compound	case	functional	remark	¹⁷O NMR quadrupolar coupling parameter C_Q [MHz]	electric field gradient asymmetry parameter
a-InGaZnO4 (low density, 4.75 g/cc)	O atom (neighbours Zn at 1.82 Å (which has 3 O), Ga at 1.84 Å (4 O), Zn at 1.94 Å (4 O); 2.92 Å from the defect) at an O vacancy holding one H (charge -1; as H on metal; the missing O was bonded to 1 Ga and 2 Zn; nearest metals Ga at 1.8 Å, Zn at 2.3 Å, Zn at 2.7 Å, In at 3.1 Å and Ga at 3.8 Å)	LAK on r2SCAN geometries	such values missed their lab check; a learned potential made the glass; metals trap two of the electrons, and in HSE06 such forms are almost never as stable as charge +1	4.15	0.47